| formula | case | functional | remark | transition level above valence band of amorphous SiO2 (-1/-2) [eV] | transition level below conduction band of amorphous SiO2 (-1/-2) [eV] |
|---|---|---|---|---|---|
| Si on C's site near the interface of SiO2 on 4H-SiC(11-20) | 2.0 Å into the 4H-SiC from interface 1, at a site bonded to 4 Si | HSE06 | one site in one model; one charge is only metastable; includes a wider rearrangement of the stack; this method missed its lab check | 5.85 | 1.62 |